{"compound": "rhombohedral CaO2V", "space_group": "R-3m, rhombohedral", "method": "HSEsol", "remark": "not the ground state", "largest spin moment on one atom [μB]": 2.386}
{"compound": "rhombohedral Ga2In3P4Sb", "space_group": "R3m, rhombohedral", "system": "under biaxial strain of +1.6% in the (0001) plane, other dimensions fixed", "method": "DFT (r2SCAN)", "mean distance to the nearest neighbour [Å]": 2.499, "shortest distance from Ga to its first shell of neighbours [Å]": 2.380, "longest distance from Ga to its first shell of neighbours [Å]": 2.519}